DFT results

compound & space group & theory & result \\
\hline
H–Si–CH2–Si–OH dimers at +2% strain & - & Quantum ESPRESSO (PBE, equivalent core) & O 1s core-level shift -0.31 eV; shift in 2p binding energy of the Si atom on the left 0.64 eV \\
rhombohedral PbCdF$_{6}$ & R$\bar{3}$ & HSE06 & calculated E$_{gap}$ 4.30 eV \\
Rb2Pd3S4 & Fmmm & HSE06 & calculated E$_{g}$^dir 2.32 eV \\
(0001) trigonal LiMgI$_{3}$ surface & P$\bar{3}$1m & r2SCAN+rVV10 & ionization potential 5.99 eV \\
triclinic Re$_{3}$Se$_{4}$Cl & P$\bar{1}$ & r2SCAN+rVV10 & ρ$_{calc}$ 8.49 g/cm^3; energy relative to competing phases -35 meV/atom; cohesive energy (E$_{coh}$) 5.09 eV per atom \\
tetragonal TmNiBN & P4/nmm & r2SCAN & ρ$_{calc}$ 9.61 g/cm^3; energy relative to competing phases -17 meV/atom; density of states at the Fermi level 0.29 per eV per atom \\
Pt13Cu2Zn5 & P2/m & r2SCAN & E$_{form}$ -0.36 eV per atom \\
ZrO2: monoclinic ZrO2 with 1 N and 3 H added, and 2 O removed, in charge state +2, structure 6e9b02 & - & our DFT code (PBEsol) & ΔE vs. initial structure -4.31 eV \\